We ran DD-PBE0 on HSE06 geometries on a substitutional Zn impurity at the Si site (ZnSi) in 3C-carborundum (spin-3/2 defect in the +1 charge state, nearly tetrahedral (Td) symmetry, 3C host) and found that its integrated spin density summed over all C sites is 2.64 electrons, its integrated spin density summed over all Si sites is 0.14 electrons and its integrated spin density summed over all Zn sites is 0.23 electrons.